DFT results

Q: What does hybrid DFT (HSE06) give for CaTe₄Zn₃ (space group Pm)?
A: The computed band-gap energy is 1.92 eV.

Q: What does SevenNet-l3i5 (machine-learned potential) give for Mg₂PdSr (space group R3m)?
A: The volume is 27.4 Å^3/atom.

Task: estimate the DFT (r2SCAN) result for LaNaSe₂ (space group P3̄m1) (remark: doubtful).
Answer: me* 1.04 m_e

Task: estimate the HSE06+D3 result for ordered Hf₀.₂₅Zr₀.₇₅Br₂ (space group R3m).
Answer: computed lowest direct bandgap 1.192 eV

Task: estimate the SOGGA11 result for CuIrRhTi (space group Pmmm).
Answer: DOS near EF (about ±0.2 eV) 0.917 states/eV per atom and avg. Fermi velocity vF 2.752 10⁵ m/s

Q: What does DFT (PBEsol) give for HfRhBi (space group F-43m)?
A: The me* is 0.12 m_e.

Q: What does HSEsol give for Cs₂K₃NaRb₂S₄ (space group Fmm2)?
A: The computed lowest direct bandgap is 3.091 eV.

Task: estimate the MEAM (force field) result for Fe₂MnNi (space group I4/mmm) (+2% biaxial strain in the (001) plane).
Answer: volume 11.9 Å^3/atom

Q: What does DFT (PBEsol) give for Al₃As₂GaPSb (space group Pm) (-0.5% biaxial strain in the (001) plane) (remark: without LO-TO splitting)?
A: The highest phonon wavenumber at q = 0 (without LO–TO splitting) is 406 1/cm.

Q: What does PET-MAD-S 1.6 (machine-learned potential) give for Rb3YI6 (space group R-3)?
A: The lowest zone-center optical phonon frequency (negative if imaginary) is 31.03 1/cm.

Task: estimate the HSE12s+SOC result for Al₅AsBi₂Se₃ (space group Pmm2).
Answer: me* 0.17 m_e

Q: What does DFT (PBEsol) give for C₃Ta₅V (space group P3m1)?
A: The volume is 13.2 Å^3/atom.

Q: What does DFT (r2SCAN) give for ZnZr₃ (space group P6̄m2)?
A: The volume is 21.5 Å^3/atom.

Task: estimate the DFT-LDA result for fluorite calcium fluoride (+1.12% shear strain between [110] and [001]).
Answer: elastic strain energy 0.267 meV/atom and shear stress component 0.432 GPa

Q: What does MACE-MPA-0 (machine-learned potential) give for Co₂RuV (space group P4/mmm) (remark: without LO-TO splitting)?
A: The highest phonon wavenumber at q = 0 (without LO–TO splitting) is 226 1/cm.

Q: What does SCAN give for B2 RuV?
A: The formation enthalpy is -0.34 eV atom⁻¹.